Computed values

| Crystal | Theory | Remark | Result |
|---|---|---|---|
| amorphous H35Si30N25O10 at 2.206 g/cm³ | r2SCAN+rVV10 | a learned potential made the glass | harmonic vibrational heat capacity per unit mass at 500 K 1.21 kJ/(kg K); harmonic vibrational heat capacity per unit mass at 600 K 1.32 kJ/(kg K) |
| amorphous S62As38 | r2SCAN+rVV10 | a learned potential made the glass | harmonic vibrational heat capacity per unit mass at 500 K 0.496 kJ/(kg K); harmonic vibrational heat capacity per unit mass at 600 K 0.502 kJ/(kg K) |
| amorphous In11Se89 | r2SCAN+rVV10 | a learned potential made the glass | harmonic vibrational heat capacity per unit mass at 100 K 0.222 kJ/(kg K); harmonic vibrational heat capacity per unit mass at 150 K 0.258 kJ/(kg K); harmonic vibrational heat capacity per unit mass at 200 K 0.274 kJ/(kg K); harmonic vibrational heat capacity per unit mass at 250 K 0.283 kJ/(kg K); harmonic vibrational heat capacity per unit mass at 300 K 0.288 kJ/(kg K); harmonic vibrational heat capacity per unit mass at 400 K 0.294 kJ/(kg K) |
| amorphous SiO2–SrO–Al2O3–ZrO2 (31.6 mol% SiO2, 29.4 mol% SrO, 13 mol% Al2O3, 26 mol% ZrO2) | r2SCAN+rVV10 | a learned potential made the glass | harmonic vibrational heat capacity per unit mass at 100 K 0.224 kJ/(kg K); harmonic vibrational heat capacity per unit mass at 150 K 0.334 kJ/(kg K); harmonic vibrational heat capacity per unit mass at 200 K 0.421 kJ/(kg K); harmonic vibrational heat capacity per unit mass at 250 K 0.490 kJ/(kg K); harmonic vibrational heat capacity per unit mass at 300 K 0.544 kJ/(kg K); harmonic vibrational heat capacity per unit mass at 400 K 0.618 kJ/(kg K) |
| amorphous HfO2–Sc2O3–La2O3 (65.8 mol% HfO2, 23.5 mol% Sc2O3, 10.7 mol% La2O3) | r2SCAN+rVV10 | a learned potential made the glass | harmonic vibrational heat capacity per unit mass at 100 K 0.143 kJ/(kg K); harmonic vibrational heat capacity per unit mass at 150 K 0.217 kJ/(kg K); harmonic vibrational heat capacity per unit mass at 200 K 0.274 kJ/(kg K); harmonic vibrational heat capacity per unit mass at 250 K 0.316 kJ/(kg K); harmonic vibrational heat capacity per unit mass at 300 K 0.346 kJ/(kg K); harmonic vibrational heat capacity per unit mass at 400 K 0.383 kJ/(kg K) |
| amorphous Se89Ge11 | r2SCAN+rVV10 | a learned potential made the glass | harmonic vibrational heat capacity per unit mass at 500 K 0.313 kJ/(kg K); harmonic vibrational heat capacity per unit mass at 600 K 0.314 kJ/(kg K) |
| amorphous Ta2O5–BaO (42.9 mol% Ta2O5, 57.1 mol% BaO) | r2SCAN+rVV10 | a learned potential made the glass | harmonic vibrational heat capacity per unit mass at 500 K 0.334 kJ/(kg K); harmonic vibrational heat capacity per unit mass at 600 K 0.345 kJ/(kg K) |
| amorphous ZnO-Ga2O3 (molar ratio 87.6:12.4) | r2SCAN+rVV10 | a learned potential made the glass | harmonic vibrational heat capacity per unit mass at 100 K 0.237 kJ/(kg K); harmonic vibrational heat capacity per unit mass at 150 K 0.332 kJ/(kg K); harmonic vibrational heat capacity per unit mass at 200 K 0.404 kJ/(kg K); harmonic vibrational heat capacity per unit mass at 250 K 0.457 kJ/(kg K); harmonic vibrational heat capacity per unit mass at 300 K 0.495 kJ/(kg K); harmonic vibrational heat capacity per unit mass at 400 K 0.543 kJ/(kg K) |
| amorphous Nb2O5–TiO2–Ta2O5 (25.9 mol% Nb2O5, 51.9 mol% TiO2, 22.2 mol% Ta2O5) | r2SCAN+rVV10 | a learned potential made the glass | harmonic vibrational heat capacity per unit mass at 100 K 0.174 kJ/(kg K); harmonic vibrational heat capacity per unit mass at 150 K 0.266 kJ/(kg K); harmonic vibrational heat capacity per unit mass at 200 K 0.337 kJ/(kg K); harmonic vibrational heat capacity per unit mass at 250 K 0.392 kJ/(kg K); harmonic vibrational heat capacity per unit mass at 300 K 0.432 kJ/(kg K); harmonic vibrational heat capacity per unit mass at 400 K 0.486 kJ/(kg K) |
| amorphous Se68As27Ge5 | r2SCAN+rVV10 | a learned potential made the glass | harmonic vibrational heat capacity per unit mass at 100 K 0.224 kJ/(kg K); harmonic vibrational heat capacity per unit mass at 150 K 0.267 kJ/(kg K); harmonic vibrational heat capacity per unit mass at 200 K 0.288 kJ/(kg K); harmonic vibrational heat capacity per unit mass at 250 K 0.299 kJ/(kg K); harmonic vibrational heat capacity per unit mass at 300 K 0.305 kJ/(kg K); harmonic vibrational heat capacity per unit mass at 400 K 0.312 kJ/(kg K) |
| amorphous In2O3–ZnO–WO3–SnO2 (21.2 mol% In2O3, 31.5 mol% ZnO, 24.2 mol% WO3, 23 mol% SnO2) | r2SCAN+rVV10 | a learned potential made the glass | harmonic vibrational heat capacity per unit mass at 500 K 0.426 kJ/(kg K); harmonic vibrational heat capacity per unit mass at 600 K 0.440 kJ/(kg K) |
| amorphous Al50Ba24Si18La8 oxynitride with 22% N | r2SCAN+rVV10 | a learned potential made the glass | harmonic vibrational heat capacity per unit mass at 500 K 0.595 kJ/(kg K); harmonic vibrational heat capacity per unit mass at 600 K 0.622 kJ/(kg K) |
| amorphous C52H23Si25 (density 2.574 g/cm³) | r2SCAN+rVV10 | a learned potential made the glass | harmonic vibrational heat capacity per unit mass at 100 K 0.171 kJ/(kg K); harmonic vibrational heat capacity per unit mass at 150 K 0.337 kJ/(kg K); harmonic vibrational heat capacity per unit mass at 200 K 0.504 kJ/(kg K); harmonic vibrational heat capacity per unit mass at 250 K 0.661 kJ/(kg K); harmonic vibrational heat capacity per unit mass at 300 K 0.802 kJ/(kg K); harmonic vibrational heat capacity per unit mass at 400 K 1.03 kJ/(kg K) |
| amorphous Si0.83Mg0.17O0.45N0.92 | r2SCAN+rVV10 | a learned potential made the glass | harmonic vibrational heat capacity per unit mass at 500 K 0.977 kJ/(kg K); harmonic vibrational heat capacity per unit mass at 600 K 1.04 kJ/(kg K) |
| amorphous S65Ge21Te14 | r2SCAN+rVV10 | a learned potential made the glass | harmonic vibrational heat capacity per unit mass at 500 K 0.443 kJ/(kg K); harmonic vibrational heat capacity per unit mass at 600 K 0.448 kJ/(kg K) |
| amorphous ZrO2-La2O3 (molar ratio 88.9:11.1) | r2SCAN+rVV10 | a learned potential made the glass | harmonic vibrational heat capacity per unit mass at 500 K 0.498 kJ/(kg K); harmonic vibrational heat capacity per unit mass at 600 K 0.513 kJ/(kg K) |
| amorphous Te73In14Ga8Se5 | r2SCAN+rVV10 | a learned potential made the glass | harmonic vibrational heat capacity per unit mass at 500 K 0.208 kJ/(kg K); harmonic vibrational heat capacity per unit mass at 600 K 0.209 kJ/(kg K) |
| amorphous Se44Ge26As17Sb13 | r2SCAN+rVV10 | a learned potential made the glass | harmonic vibrational heat capacity per unit mass at 500 K 0.298 kJ/(kg K); harmonic vibrational heat capacity per unit mass at 600 K 0.300 kJ/(kg K) |
| amorphous HfO2–ZrO2–Y2O3–TiO2 (68.8 mol% HfO2, 20.1 mol% ZrO2, 5.8 mol% Y2O3, 5.3 mol% TiO2) | r2SCAN+rVV10 | a learned potential made the glass | harmonic vibrational heat capacity per unit mass at 100 K 0.130 kJ/(kg K); harmonic vibrational heat capacity per unit mass at 150 K 0.196 kJ/(kg K); harmonic vibrational heat capacity per unit mass at 200 K 0.249 kJ/(kg K); harmonic vibrational heat capacity per unit mass at 250 K 0.288 kJ/(kg K); harmonic vibrational heat capacity per unit mass at 300 K 0.316 kJ/(kg K); harmonic vibrational heat capacity per unit mass at 400 K 0.352 kJ/(kg K) |
| amorphous SiO2–Y2O3–B2O3 (71.8 mol% SiO2, 19.9 mol% Y2O3, 8.3 mol% B2O3) | r2SCAN+rVV10 | a learned potential made the glass | harmonic vibrational heat capacity per unit mass at 100 K 0.236 kJ/(kg K); harmonic vibrational heat capacity per unit mass at 150 K 0.360 kJ/(kg K); harmonic vibrational heat capacity per unit mass at 200 K 0.458 kJ/(kg K); harmonic vibrational heat capacity per unit mass at 250 K 0.539 kJ/(kg K); harmonic vibrational heat capacity per unit mass at 300 K 0.604 kJ/(kg K); harmonic vibrational heat capacity per unit mass at 400 K 0.702 kJ/(kg K) |
| amorphous Si0.72Y0.28O0.57N0.86 | r2SCAN+rVV10 | a learned potential made the glass | harmonic vibrational heat capacity per unit mass at 100 K 0.191 kJ/(kg K); harmonic vibrational heat capacity per unit mass at 150 K 0.310 kJ/(kg K); harmonic vibrational heat capacity per unit mass at 200 K 0.412 kJ/(kg K); harmonic vibrational heat capacity per unit mass at 250 K 0.497 kJ/(kg K); harmonic vibrational heat capacity per unit mass at 300 K 0.568 kJ/(kg K); harmonic vibrational heat capacity per unit mass at 400 K 0.671 kJ/(kg K) |
| amorphous Ta2O5–TiO2–GeO2–HfO2 (35.1 mol% Ta2O5, 28.4 mol% TiO2, 27 mol% GeO2, 9.5 mol% HfO2) | r2SCAN+rVV10 | a learned potential made the glass | harmonic vibrational heat capacity per unit mass at 500 K 0.424 kJ/(kg K); harmonic vibrational heat capacity per unit mass at 600 K 0.440 kJ/(kg K) |
| amorphous S50Sb31Se12Ge7 | r2SCAN+rVV10 | a learned potential made the glass | harmonic vibrational heat capacity per unit mass at 500 K 0.354 kJ/(kg K); harmonic vibrational heat capacity per unit mass at 600 K 0.358 kJ/(kg K) |
| amorphous Nb2O5-Ga2O3-TiO2 (molar ratio 72.9:14:13.1) | r2SCAN+rVV10 | a learned potential made the glass; the cells have voids | harmonic vibrational heat capacity per unit mass at 100 K 0.204 kJ/(kg K); harmonic vibrational heat capacity per unit mass at 150 K 0.308 kJ/(kg K); harmonic vibrational heat capacity per unit mass at 200 K 0.388 kJ/(kg K); harmonic vibrational heat capacity per unit mass at 250 K 0.448 kJ/(kg K); harmonic vibrational heat capacity per unit mass at 300 K 0.494 kJ/(kg K); harmonic vibrational heat capacity per unit mass at 400 K 0.553 kJ/(kg K) |